Computed values

r2SCAN gives tetragonal Co5Pt4(110) in I4/mmm, no. 139 a surface energy of 1.86 J/m².

HSE06 predicts that La2O2(SO4) in C2/c has a formation energy of -2.84 eV per atom.

r2SCAN+rVV10 gives orthorhombic Sr3PtSb2 in Pnma, no. 62 a density of 6.19 g/cm³, an energy above competing phases of 14 meV/atom and a cohesive energy of 4.08 eV/atom.

r2SCAN predicts that a neutral N vacancy in Ta4Fe2N in Fd-3m (N-rich) has a formation energy of 4.25 eV.

r2SCAN gives rhombohedral Ta6Nb(21-31) in R-3, no. 148 an adsorption energy of whole NH3 in r2SCAN of -0.99 eV.

HSE06 with spin-orbit coupling where it matters, averaged at 300 K, over all directions gives monoclinic AgCuIn2Te2Se2 in C2, no. 5 a mean hole mass in HSE06 of 0.45 mₑ.

r2SCAN predicts that monoclinic MgAlO(PO4) in P2_1/c, no. 14 has a volume of 12.4 Å³ per atom.

Experiment gives Fe8N (I4/mmm) a density of 7.41 g/cm³ (α''). r2SCAN gives tetragonal Fe8N in I4/mmm, no. 139 a density of 7.58 g/cm³, an energy above competing phases of -27 meV/atom, a cohesive energy of 4.74 eV/atom and a states at Fermi level of 0.36 per eV per atom.

r2SCAN+rVV10 predicts that rhombohedral Y3Pd2(0001) in R-3, no. 148 has a surface energy of 1.26 J/m².

r2SCAN gives triclinic Cu2Mo3Se4(1-10) in P-1, no. 2 a work function of 5.13 eV.

r2SCAN gives orthorhombic Ho2S3 in Pnma, no. 62 a formation energy of -2.39 eV per atom.

a hydrogen-like model (on r2SCAN's band mass) gives interstitial Ag in Ag2MgGeO4 in I-4 (remark: a hydrogen-like estimate) a defect's donor level, below the conduction-band bottom of 0.05 eV and a defect's deepest level, from the nearer band edge of 0.05 eV.